DFT results

2H-gallium monoarsenide, +3.6% uniaxial strain along [0001] by PBE -> computed bandgap 0.00 eV [observed: unstrained GaAs (zincblende, F-43m): band gap 1.43 eV]
LiBGeO4 in I-4, no. 82, -1.2% biaxial strain in the (001) plane by r2SCAN+D3(BJ) -> computed bandgap 5.58 eV